Simulation summary

Task: estimate the DD-r2SCAN result for the vacancy-gallium pair (V_O–Ga_Hf) in HZO (HfZrO₄) [Pc] (O site, CN = 2 Hf + 1 Zr, ⟨d⟩ = 2.11 Å, M = 1 μB (q = 0) and 0 μB (q = -1)) (remark: one charge is never the lowest (negative U); such values missed their lab check).
Answer: vertical emission energy if radiative (electron capture at charge 0) 0.92 eV and vertical photoionization energy (electron release from charge -1) 4.32 eV

Task: estimate the HISS result for cobalt replacing yttrium (Co_Y) in bixbyite yttrium oxide (6-fold O-coordinated Y site, mean distance 2.28 Å, total magnetic moment 6 μB for q = +2 and 5 μB for q = +1, metastable configuration for q = +1) (remark: the same atoms are lower as another defect; the spin is unsure; a lower electronic state was found; such values missed their lab check).
Answer: vertical emission energy if radiative (electron capture at charge +2) 3.86 eV

Task: estimate the DD-r2SCAN result for Os on Al's site in wurtzite AlN [P63mc] (net spin 0 μB at charge +1 and 1 μB at charge 0) (remark: such values missed their lab check).
Answer: vertical emission energy if radiative (electron capture at charge +1) 2.23 eV, vertical photoionization energy (electron release from charge 0) 3.86 eV, vertical emission energy if radiative (hole capture at charge 0) 2.79 eV and vertical photoionization energy (hole release from charge +1) 4.42 eV

Q: What does HSE give for tantalum replacing gallium (Ta_Ga) in CuAu-type InGaAs₂ (M_tot = 0 μ_B at q = +2, M_tot = 1 μ_B at q = +1) (remark: such energies were too low in their lab check)?
A: The vertical emission energy if radiative (electron capture at charge +2) is 0.37 eV, the vertical photoionization energy (electron release from charge +1) is 0.63 eV and the vertical photoionization energy (hole release from charge +2) is 0.25 eV.

Task: estimate the r²SCAN result for Hf on Ga's site in zinc-blende GaP [F-43m] (net spin 1 μB at charge 0 and 2 μB at charge -1) (remark: such energies were too low in their lab check).
Answer: vertical emission energy if radiative (electron capture at charge 0) 0.05 eV, vertical photoionization energy (electron release from charge -1) 0.18 eV, vertical emission energy if radiative (hole capture at charge -1) 1.67 eV and vertical photoionization energy (hole release from charge 0) 1.79 eV

Task: estimate the DD-r2SCAN result for Cu on Al's site in rhombohedral LaAlO3 [R-3c] (net spin 1 μB at charge +1 and 2 μB at charge 0) (remark: such values missed their lab check).
Answer: vertical emission energy if radiative (electron capture at charge +1) 4.97 eV and vertical photoionization energy (hole release from charge +1) 1.28 eV

Q: What does DD-r2SCAN give for the nitrogen-magnesium pair (N_O–Mg_Zn) in IGZO (InGaZnO₄) [P2/m] (with an ordered cation distribution, O site with local environment 2 Ga + 2 Zn, mean neighbour distance 1.99 Å, net spin moment 1 μB when the charge is +2 and 0 μB when it is +1, in a metastable geometry when it is +1) (remark: one charge is never the lowest (negative U); the pair isn't bound at some charges; such values missed their lab check)?
A: The vertical emission energy if radiative (electron capture at charge +2) is 0.62 eV, the vertical photoionization energy (electron release from charge +1) is 3.36 eV, the vertical emission energy if radiative (hole capture at charge +1) is 0.72 eV and the vertical photoionization energy (hole release from charge +2) is 3.46 eV.

Q: What does HISS give for the vacancy-phosphorus pair (V_Si–P_Si) in α-quartz silica (total magnetic moment 1 μB for q = 0 and 0 μB for q = -1, metastable configuration at q = -1) (remark: such values missed their lab check)?
A: The vertical emission energy if radiative (electron capture at charge 0) is 1.46 eV, the vertical photoionization energy (electron release from charge -1) is 6.03 eV, the vertical emission energy if radiative (hole capture at charge -1) is 2.95 eV and the vertical photoionization energy (hole release from charge 0) is 7.51 eV.